First-principles data

Formula	Symmetry	Case	Theory	Result
yttrium indium selenide YInSe3	No. 62	-	r2SCAN+rVV10	volume 24 Å³/atom
Cu2SrGeS4	No. 121	(001) facet	HSE06, as a correction to r2SCAN+rVV10	ionisation energy by HSE06 5.56 eV; electron affinity by HSE06 at the most stable face 3.72 eV